When SiCl2(ads) → SiCl(ads) + Cl(ads) on the Rh(111) surface is calculated with harmonic transition-state theory on r²SCAN+rVV10//rev-vdW-DF2 (remark: the same calculation in rev-vdW-DF2 missed its lab check on barriers; the slab's lower magnetic state isn't used), the lg(k_fwd/s⁻¹) at 200 °C is 11.3, the lg(k_fwd/s⁻¹) at 300 °C is 11.6, the lg(k_fwd/s⁻¹) at 400 °C is 11.8, the log10 of the reverse reaction rate per site in s⁻¹ at unit coverages and 300 °C is 5.8 and the log10 γ at 300 °C, γ = reaction probability per gas-surface collision is 0.0. We ran DFT-HSE06 on a Cu-for-Hf substitution in HfZrO4 (hafnium zirconium oxide) (Pc, #7) (polar orthorhombic phase, Hf and Zr in alternate (001) planes, charge 0, spin 3/2, about C1 symmetry, nucleus: O with 1 Cu at 2.01 Å, 1 Hf at 2.04 Å and 1 Zr at 2.16 Å, 2.01 Å from the atom with the most spin) (remark: a lower, rearranged state exists) and found that its local p-channel spin population (PAW-sphere projection) is 0.175 electrons. We ran CCSD(T)//PBE0-D3(BJ) on the gas-phase reaction SiH2(NHtBu)2 + H2O → SiH2(NHtBu)(OH) + tBuNH2 (remark: not checked against measurements) and found that its 298 K reaction enthalpy is -41.1 kJ/mol. When C substituting for Ga at the (110) antiphase boundary in GaAs (gallium arsenide) (F-43m, #216) (boundary with a lateral offset from the ideal structure, +1 charge state, energy at its bulk site set to zero) is calculated with PBEsol on rescaled r²SCAN geometries (VASP) (remark: not checked against measurements; the reference site may not be converged), the E_site at d = 0.9 Å from the fault center (neighbors: 1 Ga, 3 As) is -0.693 eV and the segregation energy at a site with 4 arsenic neighbours, 3.0 Å from the fault centre is 0.088 eV. We ran TASK on r²SCAN+rVV10 geometries on a shorted capacitor of tetragonal (P4mm) PbTiO3 (001) between Pd(001) electrodes (17 cation planes thick, ending in PbO, fcc Pd strained to fit the film, abrupt single-domain model) (remark: the same calculation in r2SCAN+rVV10 missed its lab check; includes any change in the interface's bonding) and found that its ΔΦB for electrons (P away from electrode − P toward electrode) is 0.96 eV. When the reaction H2O* + I* → HI* + OH* on Al-terminated Al3Ti(110) is calculated with r²SCAN+rVV10//rev-vdW-DF2 (remark: the same calculation in rev-vdW-DF2 missed its lab check; a lower minimum lies just before the saddle), the energy barrier measured from the isolated adsorbed reactants is 0.73 eV. We ran r²SCAN+rVV10//rev-vdW-DF2 on the CH2CNCH + O → CH2CNC + OH reaction with all species adsorbed on Ir(111) (remark: the same calculation in rev-vdW-DF2 missed its lab check) and found that its energy barrier measured from the isolated adsorbed reactants is 1.37 eV. We ran HISS on a Sr-for-Ga substitution in wurtzite GaN (spin state with total moment 2 μB for defect charge +1 and 1 μB for defect charge 0) (remark: such values missed their lab check) and found that its reorganisation energy λ for q = +1, starting at the q = 0 equilibrium geometry is 0.71 eV, its HR factor, q = +1, starting at the q = 0 geometry is 21, its ħω_eff, charge state q = +1, along the +1/0 configuration coordinate is 30 meV, its reorganisation energy λ for q = 0, starting at the q = +1 equilibrium geometry is 0.75 eV, its HR factor, q = 0, starting at the q = +1 geometry is 21 and its ħω_eff, charge state q = 0, along the +1/0 configuration coordinate is 32 meV. When an ordered monolayer of the phosphonic acid C11H25O4P (R-PO(OH)2 → RPO3H* + H*, R = 11-hydroxyundecyl, H* on a surface anion) on clean (101) facet of anatase-phase TiO2 is calculated with r²SCAN+rVV10 on rev-vdW-DF2 geometries (remark: not checked against measurements; a small difference, which magnifies errors), the incremental reaction energy per added molecule (2.58 → 3.45 nm⁻², negative if exothermic) is -2.9 eV. We ran r²SCAN+rVV10 on polar orthorhombic (Pca21) HfO2 with Ti on 6.25% of the cation sites ((111) film, -2% biaxial strain, one Hf30Ti2O64 SQS) (remark: not checked against measurements) and found that its a lattice parameter is 5.174 Å, its b-axis lattice parameter is 4.961 Å and its c-axis length is 4.994 Å. We ran transition-state theory on optB88-vdW//r²SCAN+rVV10 on the reaction Mo(cht)(CO)3 → C10H7MoO3* + H* (by C-H scission; Mo(cht)(CO)3 = tricarbonyl(cycloheptatriene)molybdenum) at a full inhibitor layer of aniline (bound by aniline → C6H6N* + ½ H2; 2.0 per nm²) on bare W(110) (1.48 nm² cell, gas at 10 Pa) (remark: not checked against measurements; with estimated vibrations) and found that its Arrhenius activation energy for reaction from the adsorbed state (250 °C) is 0.20 eV, its base-10 logarithm of the unimolecular rate constant from the adsorbed state in s⁻¹ at 250 °C is 11.2, its log10 of the reverse rate constant in s⁻¹ at 250 °C is 7.1 and its log10 of the reaction probability per surface collision at 250 °C is -0.1. When cleavage of hydrogen from surface-bound CH3CH, with CH2CH and H both staying adsorbed, on Al3Ta(110) terminated by aluminum is calculated with rev-vdW-DF2 (remark: this method missed its lab check), the ETS − EIS, with the adsorbed reactant as initial state is 1.24 eV. When the gas-phase reaction SeCl2 + NH3 → SeCl(NH2) + HCl is calculated with transition-state theory on PBE0-D3(BJ) (remark: not checked against measurements; the saddle lies below the separated products; the barrier from the reactants' complex may be much higher), the log10(k′/s⁻¹), with k′ the pseudo-first-order rate constant at 100 Pa co-reactant and 200 °C is 2.2, the log10(k′/s⁻¹), with k′ the pseudo-first-order rate constant at 100 Pa co-reactant and 300 °C is 2.2 and the log10(k′/s⁻¹), with k′ the pseudo-first-order rate constant at 100 Pa co-reactant and 400 °C is 2.2. We ran PBEsol ΔSCF on HSE06 geometries on a Si atom (bonded to 2 O at 1.63 to 1.64 Å, 1 N at 1.72 Å and 1 Si at 2.34 Å; 4.4 Å from the defect's centre; 0.9 Å into the amorphous Si4O5N2 from the interface) at interstitial H (charge -1; 1.4 Å into the Si from the interface) in a stack of Si4O5N2/Si(001) (remark: atoms' shifts narrowly missed their lab check; one small model of the interface; the frozen core made Si's shifts 12% too large in test molecules; includes this model's interface dipole) and found that its Si 2p BE shift (zero at the mean line inside defect-free Si) is 1.46 eV, its initial-state contribution to the Si 2p core-level shift relative to the mean line position inside the defect-free Si is 0.32 eV and its Si 2p XPS shift, screening part (ref. average peak position inside defect-free silicon) is 1.14 eV. When the gas-phase dissociation GeMe2F2 → GeMeF2 + CH3 is calculated with ωB97M-V//ωB97X-D3(BJ) (remark: not checked against measurements), the bond dissociation energy at 0 K is 3.49 eV. We ran r²SCAN+rVV10 on the reaction GaI2* + F* + HI(g) → GaI3* + HF(g) at a top Ga atom (originally bonded to 5 F) on GaF3(01-12) at its fivefold site (2.01 nm² slab cell) (remark: not checked against measurements; a state may be metastable) and found that its ΔE_uptake of the ligand is 0.86 eV. When an In atom (neighbours O at 2.00, 2.03, 2.08 and 2.19 Å; nearest metal Zn at 2.82 Å; 2.39 Å from the defect) at an O vacancy (charge +2; the missing O was bonded to 4 In; nearest metals In at 2.4 Å, In at 2.4 Å, In at 2.5 Å, In at 2.7 Å and Zn at 3.0 Å) in amorphous In-Zn oxide (In:Zn = 1:2) is calculated with LAK ΔSCF on r²SCAN geometries (remark: not checked against measurements; a learned potential made the glass; the structure isn't a minimum in HSE06; without the cell's charged background, about 0.2 eV higher per unit of positive charge), the indium 3d core-level binding energy minus its mean value in the film without defects is 0.52 eV. When Re7B3 (rhenium boride) (P63mc, #186) (r2SCAN-relaxed structure) is calculated with PBEsol + Boltzmann transport with a constant mean free path (remark: the same calculation in r2SCAN missed its lab check; a component's sign depends on the scattering that is assumed), the ordinary Hall coefficient for B ∥ a and ωcτ ≪ 1 at 295 K (RH < 0 for electrons) is 0.473 ×10⁻¹⁰ m³/C, the initial slope dρ_H/dB of the ordinary Hall resistivity at 295 K for B ∥ c (negative if electron-like) is -2.09 ×10⁻¹⁰ m³/C and the ordinary Hall coefficient R0 in the weak-field limit at 295 K, averaged over directions (negative for electron-like carriers) is -0.382 ×10⁻¹⁰ m³/C. When an O atom (bonded to 1 In and 3 Zn; 3.72 Å from the defect) at an O vacancy holding two H (charge +2; as one H on metal and a hydroxyl; the missing O was bonded to 1 In and 2 Zn; nearest metals Zn at 1.9 Å, In at 2.2 Å, Zn at 2.4 Å, In at 3.1 Å and Zn at 3.6 Å) in amorphous mixed oxide of indium, gallium and zinc in the atomic proportions 2:1:3 is calculated with DFT-r2SCAN (remark: not checked against measurements; a learned potential made the glass; without the cell's charged background, about 0.2 eV higher per unit of positive charge; with the core hole its sign may differ), the O 1s BE shift (initial state only) vs. mean O BE of the defect-free film is 0.20 eV and the defect-induced initial-state shift in the O 1s binding energy of the same atom is 0.10 eV. We ran HSE06 on r²SCAN geometries on a Ga atom (bonded to 4 O; 3.89 Å from the defect) at interstitial H (charge -1; as a hydroxyl; nearest metals Zn at 2.4 Å, Zn at 2.5 Å, In at 2.8 Å, In at 2.9 Å and In at 2.9 Å) in amorphous mixed oxide of indium, gallium and zinc in the atomic proportions 2:2:1 (remark: such values missed their lab check; a learned potential made the glass; metals trap two of the electrons, and in HSE06 such forms are almost never as stable as charge +1; includes a lasting rearrangement of the glass) and found that its ⁷¹Ga quadrupole coupling constant (C_Q) is 23.2 MHz. When CH3I(ads) → CH3(ads) + I(ads) on Al-terminated γ-TiAl(110) is calculated with RPBE//rev-vdW-DF2, the ETS − EIS, with the adsorbed reactant as initial state is 0.74 eV and the TS energy vs. gas-phase reactant is 0.73 eV. We ran harmonic transition-state theory on RPBE//rev-vdW-DF2 on the elementary step Ru(CH2CHCHCH2)* + * → Ru* + CH2CHCHCH2* on Ru(10-15) and found that its lg(k_fwd/s⁻¹) at 200 °C is 4.5, its lg(k_fwd/s⁻¹) at 300 °C is 6.0, its lg(k_fwd/s⁻¹) at 400 °C is 7.1 and its log10 of the reverse reaction rate per site in s⁻¹ at unit coverages and 300 °C is 4.3. We ran DFT-HSE06 on a F-for-O substitution in monoclinic HfO2 (net charge 0, electron spin 1/2, host O site with 3 bonds to Hf averaging 2.08 Å, symmetry close to C1) and found that its total net spin on fluorine atoms is 0.01 electrons, its total net spin on hafnium atoms is 0.64 electrons and its total net spin on oxygen atoms is 0.35 electrons. We ran ωB97M-V//r²SCAN+rVV10 on SiMe3(NHSiMe3) adsorbed on hydroxylated monoclinic ZrO2(-111), with 4.5 bridging OH per nm² (coverage 0.75 per nm², intact) (remark: not checked against measurements; a bond of the surface opens) and found that its E_ads (negative for stable adsorption) is -1.25 eV.